With r²SCAN, we obtain for Al2InN4Sc in #12 (remark: doubtful) a hole mass (harmonic mean over directions) of 0.570 m_e.

With TM, we obtain for Ti2N2O in I4/mmm (remark: doubtful) a hole mass (harmonic mean over directions) of 0.540 m_e.

Calculations on HgMg3S2SeTe in #8 with GGA-PBEsol (remark: doubtful) yield a hole mass (harmonic mean over directions) of 0.653 m_e.

With rVV10, we obtain for HfS3SeZr in #6 a hole mass (harmonic mean over directions) of 0.675 m_e, a shear modulus (Hill average) of 23.86 GPa, a Young's modulus (Hill average) of 59.08 GPa and a Poisson's ratio (Hill average) of 0.238.

With GGA-PBEsol, we obtain for In3Sb2Te6Y in #8 a hole mass (harmonic mean over directions) of 0.426 m_e, a shear modulus (Hill average) of 15.73 GPa, a Young's modulus (Hill average) of 40.66 GPa, a highest zone-centre vibration of the computed cell of 160.0 cm⁻¹, an energy of mixing from InYTe2 and InSbTe2 in the R3m structure of 10.52 meV/atom and a Poisson's ratio (Hill average) of 0.292.

Calculations on Be8O7Se in #156 with r²SCAN yield a hole mass (harmonic mean over directions) of 0.777 m_e, a highest zone-centre vibration of the computed cell of 925.3 cm⁻¹ and an energy of mixing from BeO and BeSe in the P63mc structure of 260.7 meV/atom.

With PBEsol+SOC, we obtain for Cs4Sb2Zn in #166 a hole mass (harmonic mean over directions) of 1.217 m_e, a shear modulus (Hill average) of 4.63 GPa, a Young's modulus (Hill average) of 12.20 GPa, an elastic constant C11 of 18.38 GPa and an elastic constant C12 of 7.79 GPa.

Calculations on HfHgN2 in #166 with r²SCAN yield a hole mass (harmonic mean over directions) of 0.487 m_e.